orthorhombic germanium(II) sulfide (Pnma) / r2SCAN+rVV10 / wavenumber of the softest optical phonon: 44 cm^-1 / max. Gamma-point phonon frequency (incl. LO/TO splitting): 338 cm^-1
KTlSb₂Te₄ (R-3m) / r2SCAN+rVV10 / wavenumber of the softest optical phonon: 30 cm^-1 / max. Gamma-point phonon frequency (incl. LO/TO splitting): 165 cm^-1